Within r2SCAN+rVV10, a substrate-free ZrO2 film 6 cation layers thick, cut parallel to the (110) plane of the tetragonal P42/nmc crystal (HCl adsorbed on both surfaces at 2 per 26 Å² each, indexed to lattice parameters 3.6, 3.6 and 5.2 Å) (remark: not checked against measurements) is found to have a relative energy of the parent bulk polymorph, referenced to bulk monoclinic P21/c of 60.9 meV per cation. Within LDA on r2SCAN+rVV10 geometries, a free-standing (001) film of 6 cation layers cut from tetragonal (P42/nmc) Hf0.5Zr0.5O2 (indexed on a 3.6 × 3.6 × 5.2 Å cell, Hf and Zr in alternate planes, with 1 × (O replaced by 2 F) on each face per 26 Å² cell) (remark: not checked against measurements) is found to have a relative energy of the parent bulk polymorph, referenced to bulk monoclinic P21/c of 84.5 meV per cation. a substrate-free HfO2 film with a thickness of 8 cation layers, cut parallel to the (101) plane of the polar Pca21 crystal (bulk polarization along c, both surfaces with 3 HCl adsorbed apiece per 36 Å² cell, surface polarity assigned as cleaved) was studied in one-shot HSE06 on r2SCAN+rVV10 orbitals and geometries (remark: not checked against measurements), where its relative energy of the parent bulk polymorph, referenced to bulk monoclinic P21/c equals 71.9 meV per cation.